Computed values

rSCAN gives hexagonal NiSe a D(E) averaged from about 0.2 eV below to about 0.2 eV above E_F of 0.634 states/eV per atom and an average Fermi velocity of 4.117 10⁵ m/s.